monoclinic TiMnO4 (P21/c), -1% biaxial strain in the (001) plane; GGA-PBEsol; electron band mass 0.61 m_0
tetragonal CSe2 (P42/mnm); HSE12; electron band mass 1.21 m_0
trigonal InGaSe2 (P3m1); r2SCAN meta-GGA; electron band mass 0.13 m_0
B5NPAs3 (Imm2); mBJ; electron band mass 0.35 m_0
monoclinic Ba2GeSe4 (P21/m), +2% biaxial strain in the (100) plane; GGA-PBEsol; electron band mass 0.32 m_0
monoclinic C2H6Mg (P21/c); DFT-LDA; electron band mass 0.51 m_0
rhombohedral CIN (R3m), at 2 GPa; r²SCAN+D3(BJ)-ATM+SOC; electron band mass 0.86 m_0
hexagonal Zn2WMoN4 (P-6m2); AM05 (remark: doubtful: the gap is so narrow that the bands may be inverted); electron band mass 0.48 m_0